First-principles data

[vdW-DF-cx] MnIn12 (Im-3), at 1 GPa: near-Fermi-level density of states (DOS, window half-width ≈ 0.4 eV) = 0.514 states/eV per atom, spin polarization ratio near the Fermi energy = -18.96 %, maximum spin magnetic moment on a single atom = 3.645 μ_B
[DFT-PBEsol] Pd10CdGaAs2 (Pmmm), +1% biaxial strain in the (100) plane: near-Fermi-level density of states (DOS, window half-width ≈ 0.4 eV) = 0.332 states/eV per atom, E_strain = 1.781 meV per atom, average in-plane stress (tensile positive) = 1.840 GPa
[WC] Ta2RuCo (P4/mmm): near-Fermi-level density of states (DOS, window half-width ≈ 0.4 eV) = 0.937 states/eV per atom, maximum spin magnetic moment on a single atom = 1.173 μ_B
[BLYP] CrZrN2 (C2/m), spins 120° spiral: near-Fermi-level density of states (DOS, window half-width ≈ 0.4 eV) = 0.504 states/eV per atom, maximum spin magnetic moment on a single atom = 2.448 μ_B, E − E(FM start) = 122.0 meV per Cr atom
[HSE06+D3(BJ)] NbSn3Se6Te2 (P3m1): near-Fermi-level density of states (DOS, window half-width ≈ 0.4 eV) = 0.451 states/eV per atom
[PBEsol+SOC] SrCaPt6Al4 (P6/mmm) (remark: doubtful): near-Fermi-level density of states (DOS, window half-width ≈ 0.4 eV) = 0.282 states/eV per atom
[HISS] CoAg7 (I4/mmm): near-Fermi-level density of states (DOS, window half-width ≈ 0.4 eV) = 0.239 states/eV per atom, maximum spin magnetic moment on a single atom = 2.037 μ_B
[DFT (LDA)] AgAuCu4 (C2/m), -1% uniaxial strain along [010]: near-Fermi-level density of states (DOS, window half-width ≈ 0.4 eV) = 0.273 states/eV per atom
[rev-vdW-DF2] BaFePtP2 (F222), -4.5% uniaxial strain along [110]: near-Fermi-level density of states (DOS, window half-width ≈ 0.4 eV) = 0.644 states/eV per atom, maximum spin magnetic moment on a single atom = 0.000 μ_B
[r²SCAN+rVV10] Ru4Ag2CuNi5 (Cm), Cm order with 44% unlike pairs: near-Fermi-level density of states (DOS, window half-width ≈ 0.4 eV) = 0.784 states/eV per atom, spin polarization ratio near the Fermi energy = -22.79 %, maximum spin magnetic moment on a single atom = 1.732 μ_B
[DFT (LDA)] BaTa4O6 (P4/mmm): near-Fermi-level density of states (DOS, window half-width ≈ 0.4 eV) = 0.213 states/eV per atom
[DFT (LDA)] UPdSb2 (P4/nmm), +2% biaxial strain in the (001) plane: near-Fermi-level density of states (DOS, window half-width ≈ 0.4 eV) = 1.906 states/eV per atom, maximum spin magnetic moment on a single atom = 1.774 μ_B